{"formula": "OsSi (osmium silicide)", "sg": "Pm-3m", "case": "unsupported Ø 1.18 nm nanowire with [110] axial orientation, made, 36 atoms/cell, cell formula Os18Si18, 300 K, I ∥ wire axis", "xc": "r2SCAN meta-GGA", "remark": "not checked against measurements; magnetic here, unlike the bulk, perhaps spuriously; functionals differ widely on its moments; its moments gain little, and may vanish with more k-points", "ballistic conductance Gb [G₀]": 7.25, "ballistic electrical conductance divided by cross-section area [×10¹⁵ S/m²]": 0.510, "ballistic conductance per unit area normalised by its bulk value": 1.12, "(σ/τ)/(σ/τ)_bulk at equal constant τ": 0.336, "percentage of ballistic conductance carried by majority-spin electrons [%]": 43}